## Ge3N4 (space group No. 220), neutral lithium in an interstitial position, 28-atom supercell, referenced to the pure elements
GGA-PBEsol results
formation energy: 2.38 eV

## PtNiSi2 (space group Pmn21), (010) surface, 5.4 Å film
GGA-PBE results
E_surf: 1.72 J/m²

## 2H-PbI2, bismuth replacing lead, -0.75% (0001) epitaxial strain, dopant fraction 1/9
LDA results
remark: doubtful: it includes the strain energy of another functional's geometry
ΔE_sub: 1.65 eV

## Y2ZnS4 (space group No. 227), neutral sulfur vacancy, 28-atom supercell, referenced to the pure elements
GGA-PBEsol results
formation energy: 3.94 eV

## Hf2CrN3 (space group No. 69)
GGA-PBE results
electronic DOS in a window of about ±0.4 eV centered on the Fermi energy: 0.313 states/eV per atom
spin polarization P close to the Fermi level: 1.89 %
maximum spin magnetic moment on a single atom: 2.617 Bohr magnetons

## InSnO3Br (space group Pmmm), Sb substituting for Sn, 1 in 4
GGA-PBE results
remark: doubtful: it includes the strain energy of another functional's geometry
ΔE_sub: 0.56 eV

## trigonal Te (space group No. 152), antimony on a lattice site, doped with 11.1% antimony
PBE+D3(BJ) results
calculated gap between the highest occupied and lowest unoccupied levels: 0.000 eV

## Hf3Ti3C2N4 (space group No. 8), neutral titanium vacancy (next to 3 C and 3 N), 36-atom supercell, referenced to the pure elements
r²SCAN results
formation energy: 4.80 eV